Simulation summary

At the DFT-LDA level, MgB2GeO6 (space group R-3) shows a harmonic mean of the directional hole effective masses of 1.421 m_e.